| crystal | case | functional | result |
|---|---|---|---|
| homogeneous gas reaction in which Ru(CH2CHCH2)2 oxidatively adds CH3OH to afford RuH(CH2CHCH2)2(CH3O) | - | ωB97X-D3(BJ) | Hirshfeld charge on the Ru in the first reactant 0.36 e; O-H distance (reacting bond in the second reactant) 0.96 Å; O-H Mayer bond order (reacting bond in the second reactant) 0.98; Hirshfeld charge on the O in the second reactant -0.26 e |
| gas-phase addition pathway from RuOF4 + H2S to Ru(OH)(SH)F4 | - | ωB97X-D3(BJ) | Hirshfeld charge on the Ru in the first reactant 1.00 e; H-S distance (reacting bond in the second reactant) 1.34 Å; H-S Mayer bond order (reacting bond in the second reactant) 0.99 |
| the gas-phase oxidative addition Ru(acac)2(CO) + CH3OH → RuH(CH3O)(acac)2(CO) | acac: acetylacetonate | ωB97X-D3(BJ) | Hirshfeld charge on the Ru in the first reactant 0.49 e; O-H distance (reacting bond in the second reactant) 0.96 Å; O-H Mayer bond order (reacting bond in the second reactant) 0.98; Hirshfeld charge on the O in the second reactant -0.26 e |